First-principles data

Task: estimate the r²SCAN result for an H atom (neighbours Ga at 1.61 Å (which has 3 O), In at 2.14 Å (5 O); nearest O at 2.39 and 2.48 Å) at an O vacancy holding one H (charge -1; as H on metal; the missing O was bonded to 3 In and 1 Ga; nearest metals Ga at 1.9 Å, In at 2.4 Å, In at 2.6 Å, In at 2.7 Å and In at 3.1 Å) in a-InGaO (In:Ga = 1:1) (remark: such values missed their lab check, which had only other elements; a learned potential made the glass; it may ionize in a larger cell; metals trap two of the electrons, and in HSE06 such forms are almost never as stable as charge +1; includes a lasting rearrangement of the glass).
Answer: ²H quadrupole coupling constant C_Q 0.062 MHz and η_Q 0.46

Q: What does LAK on r²SCAN geometries give for an H atom (neighbours In at 1.79 Å (which has 5 O), In at 1.84 Å (5 O); nearest O at 2.24 and 2.60 Å) at an O vacancy holding one H (charge -1; as H on metal; the missing O was bonded to 2 In and 1 Ga; nearest metals Ga at 1.6 Å, In at 1.9 Å, In at 2.4 Å, In at 3.1 Å and Ga at 3.1 Å) in a-InGaO (In:Ga = 2:1) (remark: such values missed their lab check, which had only other elements; a learned potential made the glass; metals trap two of the electrons, and in HSE06 such forms are almost never as stable as charge +1)?
A: The ²H quadrupole coupling constant C_Q is 0.068 MHz and the η_Q is 0.34.